Crystal  Space group  Case  Method  Result
Ga2In2BAs5  I-4m2  +4.5% [110] uniaxial strain  GFN1-xTB (tight binding)  E(ε) − E(0) 6.185 meV per atom; stress along the uniaxial loading direction (positive for tension) 2.133 GPa
anatase TiO2  I4_1/amd  +1% isotropic strain within the (100) plane  PET-MAD-S 1.6 (machine-learned potential)  E(ε) − E(0) 1.855 meV per atom; average in-plane stress (tensile positive) 2.598 GPa
tetragonal TiSrO3  -  -1% [100] uniaxial strain  r²SCAN  E(ε) − E(0) 1.071 meV per atom; stress along the uniaxial loading direction (positive for tension) -2.876 GPa
stannite-type InZn2CuS4  -  +2.4% [110] uniaxial strain  r²SCAN  E(ε) − E(0) 3.017 meV per atom; stress along the uniaxial loading direction (positive for tension) 1.977 GPa